monoclinic Li3BaSb2 (space group C2/m) / r2SCAN+rVV10 shifted to the HSE06 gap / refractive index at long wavelengths 3.11 / electronic permittivity 9.70 / refractive index at 589 nm 3.49 / birefringence at long wavelengths 0.281 / birefringence at 589 nm 0.490 / onset of direct absorption at 1 per μm 1.17 eV
trigonal LiCaVF6 (space group P312) / r2SCAN+U / nearest neighbours (V–F) 1.94 Å / nearest neighbours (Li–F) 2.02 Å / nearest neighbours (Ca–F) 2.27 Å